Computed values

Cu-for-Mo substitution at the commensurate tetragonal MoSi₂(110)/bcc Ta(110) interface (energetically preferred site, coverage of one solute per 1.06 nm², surface cells matched 3:7, misorientation 24.7°, Ta in-plane strains 1.4% and -3.1%) was studied in r2SCAN (remark: an idealized interface, with no sites tried inside the Ta), where its shortest Cu-Si distance from the solute equals 2.45 Å, its shortest Cu-Ta distance from the solute equals 2.81 Å, its shortest Cu-Mo distance from the solute equals 2.99 Å, its net atomic charge of the Cu solute (Bader) equals -0.24 e and its Voronoi atomic volume of segregated Cu equals 14.1 Å³.